Simulation summary

* H transfer from adsorbed H2O to the surface, leaving adsorbed OH, on Ir(211) already bearing 1.6 MeCp ligands per square nanometer, 1.82 nm² surface supercell: r2SCAN+rVV10//rev-vdW-DF2 (remark: not checked against measurements) ΔEr (each adsorbed species calculated separately) -0.87 eV